Simulation summary

MoSn3S8 [R-3m] by PET-OMat-S (machine-learned potential) -> lowest optical phonon at the zone centre (negative if imaginary) 49.83 cm⁻¹
cubic perovskite BaTiO3, biaxial ε∥ = +1.2%, (111) plane by PET-OMat-S (machine-learned potential) -> energy relative to the unstrained cell 4.131 meV/atom, mean in-plane stress, positive in tension 4.116 GPa
Na2Ni2Zn4O7 [P42/mnm] by PBE+U -> volume 12.7 Å³ per atom
TiWAl2Co2 [Imm2] by r²SCAN+rVV10 -> density of states within about 0.4 eV of the Fermi level 1.068 states/eV per atom